DFT results

Task: estimate the DFT-HSE06 result for Ba2Mg2As2Se (R-3m, no. 166).
Answer: computed Eg^dir 2.38 eV and computed band gap with SOC 1.72 eV

Task: estimate the DFT-r2SCAN result for Si41C39 (Cm).
Answer: mass per unit volume 3.19 g cm⁻³, ΔE vs. competing phases 50 meV atom⁻¹ and cohesive energy (E_coh) 6.35 eV/atom